| Formula | Case | Functional | Remark | Trap level Et(+2/+1) measured from EV of the WSe2 monolayer [eV] | ε(+2/+1) below the CBM of monolayer WSe2 [eV] | Et − Ev (+2/+1), a-Al2O3 [eV] | (+2/+1) charge transition level below the CBM of amorphous Al2O3 [eV] |
|---|---|---|---|---|---|---|---|
| an O vacancy near the interface of amorphous Al2O3 on monolayer WSe2 | 4.8 Å into the amorphous Al2O3 from interface 1, at a site bonded to 3 Al | HSE06+D3(BJ) | one site in one model; one charge is only metastable; includes a wider rearrangement of the stack; a lower structure may be missing; this method missed its lab check | 1.82 | -0.07 | 4.15 | 1.29 |